| crystal | space group | system | method | computed smallest direct gap [eV] |
|---|---|---|---|---|
| TaVO$_5$ | Pm, monoclinic | under an applied pressure of 15 GPa | GW (G₀W₀@PBE) | 2.736 |
| In$_5$Ga$_3$Se$_6$S$_2$ | P3m1, trigonal | uniaxially strained by -0.8% along [0001] | PBE+D3(BJ) | 0.468 |